Computed values

amorphous HfO2 surface bearing 6.7 OH groups per nm², reaction O-H* + HfCl4 → O-HfCl3* + HCl at a full inhibitor layer of butylamine (bound by BuNH2 + OH* → C4H10N* + H2O; 4.2 per nm²), 1.19 nm² supercell | r2SCAN+rVV10 (remark: not checked against measurements; one patch of a glass that a learned potential made) | net reaction energy with reactants and products at infinite separation: -0.45 eV
Pca2₁ HfO2 with 9.38% Ti on the cation sites, σ = 0, Hf29Ti3O64 SQS (one configuration), monodomain, direction 1 = longest axis, direction 3 = +P defined from the fluorite structure | DFT-r2SCAN (remark: not checked against measurements) | e33 piezoelectric coefficient: -2.06 C m⁻² | e31 piezoelectric coefficient: -3.71 C m⁻² | e32 piezoelectric coefficient: -2.34 C m⁻² | e15 piezoelectric coefficient: -0.62 C m⁻² | e24 piezoelectric coefficient: 0.51 C m⁻²
amorphous form of InGaZnO4, O atom (bonded to 2 In, 1 Ga and 1 Zn; 2.77 Å from the defect) at an O vacancy (charge 0; the missing O was bonded to 3 In and 1 Zn; nearest metals Zn at 1.6 Å, In at 1.6 Å, In at 2.3 Å, In at 2.5 Å and Ga at 3.6 Å) | LAK on r2SCAN geometries (remark: such values missed their lab check; a learned potential made the glass) | oxygen-17 quadrupolar coupling C_Q: 2.62 MHz
clean Ru(0001), ordered monolayer of the alkyne C20H38 (R-C≡CH → RCC* + ½ H2, R = octadecyl), coverage 5.29 molecules nm⁻², 1 per surface cell | r2SCAN+rVV10 on rev-vdW-DF2 geometries (remark: this kind of calculation missed its lab check; such changes were mostly too negative) | work function shift relative to the uncoated surface: -1.51 eV
gaseous ZnEtI, name: ethyliodozinc | B2GP-PLYP-D3(BJ)//ωB97X-D3(BJ) (remark: not checked against measurements) | IP_ad: 9.08 eV | electron affinity E(optimized neutral) − E(optimized anion): 0.39 eV
electron ionization of gaseous LuH with loss of a neutral hydrogen atom to leave Lu⁺ + 2e⁻ | PBE0-D3(BJ)//ωB97X-D3(BJ) (remark: not checked against measurements) | thermodynamic threshold energy at 0 K: 8.50 eV
SiI/TiSi2(021) adsorption system (C49 phase, Si outermost layer, axes ordered a < c < b) | r2SCAN+rVV10//rev-vdW-DF2 (remark: the same calculation in rev-vdW-DF2 missed its lab check) | E_form (ref. SiH4(g), HI(g), H2(g)): -1.65 eV
Cu (space group Fm-3m), W-F pair (W on Cu's site and F on Cu's site), 108-site supercell | DFT-r2SCAN (remark: this method missed its lab check on indium's pairs in Cu and Ag) | Eb of the most stable configuration found (Eb > 0 for attraction): 0.165 eV